First-principles data

With r²SCAN, we obtain for D022 NbGa<sub>3</sub> a calculated density of 8.00 g cm⁻³, a decomposition energy ΔE<sub>d</sub> (compound minus competing phases) of -21 meV/atom, a cohesive energy of the solid of 4.08 eV/atom and a density of states at the Fermi level of 0.15 per eV per atom. Calculations on BeH<sub>2</sub>B<sub>2</sub>O<sub>5</sub> [C2] with r2SCAN0 yield a heat of formation of -2.16 eV/atom.